In the lab, TiC (Fm-3m) shows a formation enthalpy of -185 kJ/mol (NaCl type, 298 K). When rocksalt titanium carbide (Fm-3m, no. 225) is calculated with PW91, the E_form is -0.91 eV per atom.
We ran DFT (PBE) on BaNb₂V₂O₁₁ (R-3m, no. 166) and found that its E_form is -2.71 eV per atom.
We ran PBE+U on h-ScMnO₃ and found that its E_form is -2.99 eV per atom.
We ran DFT (PBE) on CdHgZnTe3 (P3m1) and found that its E_form is -0.34 eV per atom.
We ran DFT (PBEsol) on Ca6CAs2Te (P4/mmm) and found that its E_form is -0.29 eV per atom.
We ran rSCAN on In2GaSb3 (C2221) (remark: doubtful: it includes the strain energy of another functional's geometry) and found that its E_form is -0.23 eV per atom.
We ran DFT (r2SCAN) on LaNbO4 (P2/c) (remark: doubtful: it includes the strain energy of another functional's geometry) and found that its E_form is -3.48 eV per atom.
We ran PET-OMat-S (machine-learned potential) on ordered Ti₀.₅Hf₀.₅S₂ (P-3m1, no. 164) (remark: doubtful: it includes the strain energy of another functional's geometry) and found that its E_form is -1.39 eV per atom.
When W₃ZrGeSi₇ (I4mm, no. 107) is calculated with DFT (PBEsol), the E_form is -0.40 eV per atom.
We ran DFT (LDA) on MoSiC₂ (P-4m2, no. 115) and found that its E_form is 0.42 eV per atom.
When PrCo₃Ga₂ (P6/mmm, no. 191) is calculated with DFT (PBE), the E_form is -0.31 eV per atom.
We ran PET-OMat-S (machine-learned potential) on ordered CdS₀.₅Te₀.₅ (R-3m, no. 166) and found that its E_form is -0.35 eV per atom.
We ran DFT (r2SCAN) on ordered Ge₀.₅Sn₀.₅S₀.₅Te₀.₅ (P4/mmm, no. 123) and found that its E_form is -0.04 eV per atom.
When Cd2Sn2S3Te (P3m1) is calculated with DFT (r2SCAN), the E_form is -0.44 eV per atom.
When Ti₂N₂O (Cmc2₁, no. 36) is calculated with PW91 (remark: doubtful: it includes the strain energy of another functional's geometry), the E_form is -1.85 eV per atom.
When HfZrCN (R3m, no. 160) is calculated with SevenNet-0 (machine-learned potential), the E_form is -1.41 eV per atom.
When Cd₄CCl₄ (I4/mmm, no. 139) is calculated with DFT (PBE), the E_form is -0.28 eV per atom.
We ran DFT (PBEsol) on Cd₂InAsO₂ (I4/mmm, no. 139) and found that its E_form is -0.58 eV per atom.
When InGaAs2 (P3m1) is calculated with MACE-MPA-0 (machine-learned potential), the E_form is -0.27 eV per atom.
We ran PET-OMat-S (machine-learned potential) on MoSnTe₄ (P3m1, no. 156) (remark: doubtful: it includes the strain energy of another functional's geometry) and found that its E_form is 0.01 eV per atom.
We ran SevenNet-l3i5 (machine-learned potential) on BiVSi₂S₂ (P4mm, no. 99) and found that its E_form is -0.12 eV per atom.
When ordered Mg₀.₅Cd₀.₅Se₀.₅Te₀.₅ (Pmm2, no. 25) is calculated with PET-OMat-S (machine-learned potential), the E_form is -0.79 eV per atom.
When La₂Ag₄CdGa (R-3m, no. 166) is calculated with r2SCAN+rVV10 (remark: doubtful: it includes the strain energy of another functional's geometry), the E_form is -0.26 eV per atom.
When NbW (P3m1, no. 156) is calculated with DFT (PBE) (remark: doubtful: it includes the strain energy of another functional's geometry), the E_form is 0.38 eV per atom.